Ag$_2$HgGeTe$_3$S [Cm], conduction-band electrons by r²SCAN with spin–orbit coupling (remark: The undoped crystal's own electrons and holes change the coefficient by 10 μV/K or more up to 10¹⁸ per cm³ at 600 K and up to 10¹⁹ at 900 K, and the second set's often at heavier doping and lower temperature too. Those values hang on the gap, and on giving electrons and holes the same relaxation time. r2SCAN usually makes a gap too narrow. HSE06 gives these bands a gap of 0.62 eV) => peak relaxation-time-normalized power factor at 300 K with S at least 100 μV K⁻¹ in absolute value 5.0 ×10¹⁰ W/(m K² s)
luzonite-type InGa3P4 [P-43m], Ga 2p3/2 core level by HSE06 => core-level binding energy referenced to the VBM 1113.55 eV
ZnBeTe2 [Pmn21] by r²SCAN+rVV10 => dν/dP of the highest-wavenumber mode 10.7 cm-1/GPa, Gruneisen parameter of the highest phonon mode 1.23, minimum phonon Gruneisen parameter with a low-frequency cutoff of 50 cm-1 -0.9, B$_0$ 56 GPa
antifluorite Mg$_2$Ge [Fm$\bar{3}$m], p-type conduction by r²SCAN with spin–orbit coupling (remark: The undoped crystal's own electrons and holes change the coefficient by 10 μV/K or more up to 10¹⁹ per cm³ at 600 K and up to 10²⁰ at 900 K, and the second set's often at heavier doping and lower temperature too. Those values, of which some even have their sign reversed, hang on the gap, and on giving electrons and holes the same relaxation time. r2SCAN usually makes a gap too narrow. HSE06 gives these bands a gap of 0.44 eV) => peak τ-scaled power factor σS²/τ at 300 K 15 ×10¹⁰ W/(m K² s), peak τ-scaled power factor σS²/τ at 600 K 47 ×10¹⁰ W/(m K² s), peak τ-scaled power factor σS²/τ at 900 K 89 ×10¹⁰ W/(m K² s)
RhSbS$_3$ [Pnma] by r²SCAN (remark: without LO-TO splitting) => ω$_{max}$(Γ) 363 cm-1
GdBi$_2$O$_4$Br [P4/mmm], T/K = 300 by r²SCAN => cubic-to-harmonic force ratio in percent at classical thermal displacements 15, four-phonon share of heat-carrying phonon scattering in per cent 11, coherences' conductivity κ$_C$ as a percentage of total lattice thermal conductivity 3
Gd3CuSnS7 [P63] by r²SCAN and HSE06 => vibrational frequency with the highest IR intensity 197 cm-1, maximum IR mode intensity 848 km/mol, total IR intensity 4708 km/mol, frequency of the highest polar LO mode 394 cm-1
CuAuF$_4$ [P$\bar{1}$] by r²SCAN => rms displacement of F along the a axis at 298 K 0.153 Å, F rms displacement from equilibrium along b, ⟨u_b²⟩^(1/2), at 298 K 0.147 Å, F c-axis RMS displacement at 298 K 0.130 Å